EuAtBr (Pnma) was studied in r2SCAN+rVV10 shifted to the HSE06 gap, where its refractive index at 589 nm (along a) equals 2.15, its refractive index at 589 nm (along b) equals 2.16 and its refractive index at 589 nm (along c) equals 2.14.